DFT results

gaseous SiF2(NEt2), name: (diethylamido)difluorosilicon by binary-encounter-Bethe (BEB) theory on Hartree-Fock orbitals with an ωB97M-V threshold (remark: not checked against measurements) => total electron-impact ionization cross section at 50 eV 14.6 Å², total electron-impact ionization cross section at 70 eV 16.1 Å², total electron-impact ionization cross section at 100 eV 16.1 Å², total electron-impact ionization cross section at 200 eV 13.4 Å², total electron-impact ionization cross section at 500 eV 8.11 Å², total electron-impact ionization cross section at 1000 eV 4.99 Å²
gaseous Ru(NH3), name: ammineruthenium by binary-encounter-Bethe (BEB) theory on Hartree-Fock orbitals with an ωB97M-V threshold (remark: not checked against measurements; Hartree-Fock's electronic state may differ from DFT's; a ground state's spin is unsure) => total electron-impact ionization cross section at 50 eV 9.96 Å², total electron-impact ionization cross section at 70 eV 10.0 Å², total electron-impact ionization cross section at 100 eV 9.52 Å², total electron-impact ionization cross section at 200 eV 7.49 Å², total electron-impact ionization cross section at 500 eV 4.43 Å², total electron-impact ionization cross section at 1000 eV 2.70 Å²